With transition-state theory on r2SCAN+rVV10, we obtain for dichlorodimethylsilane adsorbed on bare Cu(111) (0.88 nm² cell) an activation energy for molecular desorption from the Arrhenius equation at 250 °C of 0.44 eV, a log10 of the frequency factor for molecular desorption in s⁻¹ at 250 °C of 15.9, a base-10 logarithm of the rate constant for desorption of the intact molecule in s⁻¹ at 150 °C of 10.6, a base-10 logarithm of the rate constant for desorption of the intact molecule in s⁻¹ at 250 °C of 11.6, a base-10 logarithm of the rate constant for desorption of the intact molecule in s⁻¹ at 350 °C of 12.3 and a base-10 logarithm of the rate constant for desorption of the intact molecule in s⁻¹ at 450 °C of 12.7. With transition-state theory on rev-vdW-DF2//r2SCAN+rVV10, we obtain for (cyclopentadienyl)tris(dimethylamido)hafnium adsorbed on a full inhibitor layer of aniline (bound by aniline → C6H6N* + ½ H2; 2.7 per nm²) on bare W(110) (1.48 nm² cell) (remark: not checked against measurements; with estimated vibrations) an activation energy for molecular desorption from the Arrhenius equation at 250 °C of 0.71 eV, a base-10 logarithm of the rate constant for desorption of the intact molecule in s⁻¹ at 150 °C of 10.6 and a base-10 logarithm of the rate constant for desorption of the intact molecule in s⁻¹ at 250 °C of 12.3. With transition-state theory on rev-vdW-DF2//r2SCAN+rVV10, we obtain for bis(ethylcyclopentadienyl)ruthenium adsorbed on a full inhibitor layer of benzaldehyde (bound by benzaldehyde → benzaldehyde*; 2.2 per nm²), less one molecule per cell, on pristine TiN(100) (1.78 nm² cell) (remark: not checked against measurements; with estimated vibrations) an activation energy for molecular desorption from the Arrhenius equation at 250 °C of 1.25 eV, a base-10 logarithm of the rate constant for desorption of the intact molecule in s⁻¹ at 150 °C of 3.3, a base-10 logarithm of the rate constant for desorption of the intact molecule in s⁻¹ at 250 °C of 6.2 and a base-10 logarithm of the rate constant for desorption of the intact molecule in s⁻¹ at 350 °C of 8.1. With transition-state theory on r2SCAN+rVV10, we obtain for trihydrido(trimethylamine)aluminium adsorbed on a full inhibitor layer of (dimethylamino)trimethylsilane (bound by SiMe3(NMe2) + H* → SiC3H9* + C2H7N; 2.8 per nm²), less one molecule per cell, on a-SiO$_2$ with a surface OH coverage of 4.1 per nm² (1.45 nm² cell) (remark: not checked against measurements; one patch of a glass that a learned potential made; the slab has a lower form; with estimated vibrations) an activation energy for molecular desorption from the Arrhenius equation at 250 °C of 0.51 eV, a log10 of the frequency factor for molecular desorption in s⁻¹ at 250 °C of 16.4, a base-10 logarithm of the rate constant for desorption of the intact molecule in s⁻¹ at 150 °C of 10.3, a base-10 logarithm of the rate constant for desorption of the intact molecule in s⁻¹ at 250 °C of 11.5 and a base-10 logarithm of the rate constant for desorption of the intact molecule in s⁻¹ at 350 °C of 12.2. Calculations on triisobutylaluminium adsorbed on a full inhibitor layer of (dimethylamino)trimethylsilane (bound by SiMe3(NMe2) → SiC5H14N* + ½ H2; 1.9 per nm²), less one molecule per cell, on bare Ru(0001) (1.57 nm² cell) with transition-state theory on r2SCAN+rVV10 (remark: not checked against measurements; with estimated vibrations) yield an activation energy for molecular desorption from the Arrhenius equation at 250 °C of 2.41 eV, a log10 of the frequency factor for molecular desorption in s⁻¹ at 250 °C of 19.5, a base-10 logarithm of the rate constant for desorption of the intact molecule in s⁻¹ at 150 °C of -9.2, a base-10 logarithm of the rate constant for desorption of the intact molecule in s⁻¹ at 250 °C of -3.7 and a base-10 logarithm of the rate constant for desorption of the intact molecule in s⁻¹ at 350 °C of 0.0. Calculations on tris(cyclopentadienyl)lanthanum adsorbed on a full inhibitor layer of butanethiol (bound by BuSH + OH* → C4H9S* + H2O; 3.3 per nm²), less one molecule per cell, on amorphous HfO2 with 6.7 OH per nm² (1.19 nm² cell) with transition-state theory on ωB97M-V//r2SCAN+rVV10 (remark: not checked against measurements; one patch of a glass that a learned potential made; with estimated vibrations) yield an activation energy for molecular desorption from the Arrhenius equation at 250 °C of 1.64 eV, a base-10 logarithm of the rate constant for desorption of the intact molecule in s⁻¹ at 150 °C of -0.4, a base-10 logarithm of the rate constant for desorption of the intact molecule in s⁻¹ at 250 °C of 3.4 and a base-10 logarithm of the rate constant for desorption of the intact molecule in s⁻¹ at 350 °C of 5.9. With transition-state theory on optB88-vdW//r2SCAN+rVV10, we obtain for MoO2Cl2 adsorbed on a full inhibitor layer of trimethoxy(phenyl)silane (bound by SiPh(OMe)3 + H* → SiC8H11O2* + CH4O; 1.8 per nm²) on a-Al$_2$O$_3$ with a surface OH coverage of 7.2 per nm² (1.11 nm² cell) (remark: not checked against measurements; one patch of a glass that a learned potential made; the slab has a lower form; with estimated vibrations) an activation energy for molecular desorption from the Arrhenius equation at 400 °C of 0.78 eV, a base-10 logarithm of the rate constant for desorption of the intact molecule in s⁻¹ at 250 °C of 11.0 and a base-10 logarithm of the rate constant for desorption of the intact molecule in s⁻¹ at 400 °C of 12.7. With transition-state theory on optB88-vdW//r2SCAN+rVV10, we obtain for H2 adsorbed on amorphous WO$_3$ with 4.1 OH/nm² (native-oxide model for W) after O-H* + MoOCl$_4$ → O-MoOCl$_3$* + HCl (1.46 nm² cell) (remark: not checked against measurements; one patch of a glass that a learned potential made; the precursor's own reaction is doubtful; the reference surface relaxed to a lower form) an activation energy for molecular desorption from the Arrhenius equation at 250 °C of 0.05 eV, a base-10 logarithm of the rate constant for desorption of the intact molecule in s⁻¹ at 150 °C of 12.3, a base-10 logarithm of the rate constant for desorption of the intact molecule in s⁻¹ at 250 °C of 12.4, a base-10 logarithm of the rate constant for desorption of the intact molecule in s⁻¹ at 350 °C of 12.5 and a base-10 logarithm of the rate constant for desorption of the intact molecule in s⁻¹ at 450 °C of 12.5.